DFT results

r²SCAN run on La4Au2In5 (P2/m) finished: absorption of a small sphere in water (400 to 700 nm) = 20 μm²/μm³, absorption of a small sphere in water (700 to 1350 nm) = 5.4 μm²/μm³
r²SCAN+rVV10 run on CuIn3P2Te2 (P-4m2) finished: hole mass (in the ab plane) = 0.35 m_e, hole mass (along c) = 1.1 m_e
r²SCAN run on Ba2Pd2Ga (C2/c) finished: reflectance (450 nm) = 46 %, reflectance (550 nm) = 52 %, reflectance (633 nm) = 56 %, reflectance (650 nm) = 56 %
r²SCAN run on Rh5Al (Cmmm) finished: reflectance (450 nm) = 70 %, reflectance (550 nm) = 74 %, reflectance (633 nm) = 74 %, reflectance (650 nm) = 74 %
r²SCAN + spin-orbit coupling run on Ca4PNBr2 (P2/m) finished: r2SCAN gap with the coupling = 1.70 eV
r²SCAN shifted to the HSE06 gap + spin-orbit coupling run on WMo2Te2Se4 (P3m1) finished: calculated onset above band gap = 0.71 eV, onset of direct absorption at 10 per μm = 1.74 eV, direct absorption at 589 nm = 19 per μm, efficiency of an ideal solar cell 0.5 μm thick by direct absorption = 9.9 %
r²SCAN run on Y2PtAgAl4 (Amm2) finished: bulk modulus = 101 GPa
r²SCAN+rVV10 run on K4CePu3S8 (R-3m) finished: electron density of states mass = 14 m_e, effective density of conduction states at 300 K = 1.3e+21 per cm³, distance to the next conduction band of its spin = 0.00 eV, distance to the conduction bottom of the other spin = 0.84 eV, hole density of states mass = 14 m_e, effective density of valence states at 300 K = 1.3e+21 per cm³
r²SCAN+rVV10 shifted to the HSE06 gap run on CsKS3 (Cmc2_1) finished: refractive index at long wavelengths = 1.98, electronic permittivity = 3.92, refractive index at 589 nm = 2.07, birefringence at long wavelengths = 0.311, birefringence at 589 nm = 0.372, onset of direct absorption at 1 per μm = 2.69 eV
r²SCAN run on SrAgAuGa2 (Imm2) finished: elastic constant (C44) = 15.1 GPa, elastic constant (C55) = 26.5 GPa, elastic constant (C66) = 13.8 GPa
r²SCAN run on Pd3Pt2Zn2 (C2/m) finished: states at Fermi level with spin-orbit coupling = 0.54 per eV per atom
r²SCAN run on ScPd8Sb2 (Immm) finished: electrons per atom (filled shells, Sc 3d) = 1.7, band centre from the Fermi level (filled shells, Sc 3d) = -2.82 eV, electrons per atom (filled shells, Pd 4d) = 9.4, band centre from the Fermi level (filled shells, Pd 4d) = -3.14 eV, electrons per atom (filled shells, Sb 5s) = 1.5, band centre from the Fermi level (filled shells, Sb 5s) = -10.38 eV